{"compound": "bare Ta(110)", "system": "surface Ta atom (bonded to H and 10 Ta, and to C of the adsorbate; 0.1 Å above the adsorbate-free surface's top heavy atom; one of 3 alike) beside the adsorbed product of the step Et* → CH2=CH2* + H* (earlier: Et is adsorbed alone), coverage 0.81 per nm²", "method": "r²SCAN on r²SCAN+rVV10 geometries", "remark": "the product may have lower forms", "Bader charge of Ta (ground state) [e]": 0.29, "Bader charge of Ta (with the core hole, counting its charge) [e]": -0.41}